First-principles data

MgHfF6 (Fm-3m); HSE06; ω of the strongest Raman mode in HSE06 264 cm⁻¹; dS/dΩ of the strongest Raman line with ω > 50 cm⁻¹ (HSE06) 14.4 10⁻⁹ per cm and steradian; sum of HSE06 scattering efficiencies of all Raman peaks above 50 cm⁻¹ excluding longitudinal optical phonons 20.5 10⁻⁹ per cm and steradian; area of the most intense Raman band as a percentage of the total spectral area (HSE06) 70 %; maximum phonon frequency ω_max at Γ (HSE06, no NAC) 662 cm⁻¹
CsSm2CuS4 (Cmcm); HSE06 (remark: with a line 74% as strong at 119 cm⁻¹); ω of the strongest Raman mode in HSE06 249 cm⁻¹
KTb2CuTe4 (Cmcm); HSE06 (remark: with a line 84% as strong at 53 cm⁻¹); ω of the strongest Raman mode in HSE06 142 cm⁻¹
Ba5Bi3F (Pnma); HSE06 (remark: with a line 92% as strong at 51 cm⁻¹); ω of the strongest Raman mode in HSE06 59 cm⁻¹
KCoO2 (P63/mmc); HSE06 (remark: with a line 77% as strong at 601 cm⁻¹); ω of the strongest Raman mode in HSE06 501 cm⁻¹